| crystal | symmetry | case | functional | remark | calculated energy gap [eV] |
|---|---|---|---|---|---|
| Pt2Mo-type VNi2 | Immm | - | HSE12s | - | 0.0 |
| YInCu2O4 | P-3m1 | 1 + 1 superlattice | M06-SX | - | 2.3 |
| tetragonal ordered Rb₀.₅K₀.₅CaSb | P4mm, tetragonal | - | HSE06 | - | 2.1 |
| rhombohedral ordered In₀.₄Al₀.₆P | R3̄m, rhombohedral | - | HISS | - | 0.0 |
| trigonal BeHg₂Te₃ | P3m1, trigonal | - | HISS+SOC | - | 0.6 |
| orthorhombic TlBiO₄ | Cmmm, orthorhombic | - | PBEsol | doubtful: a reported test of magnetic order or of stability may not show what is said of it | 0.0 |
| Fr2CaZnI6 | P-3m1 | - | HSE06 | - | 3.1 |
| monoclinic ordered ZnSnP₀.₅As₁.₅ | C2, monoclinic | - | r²SCANh | - | 1.0 |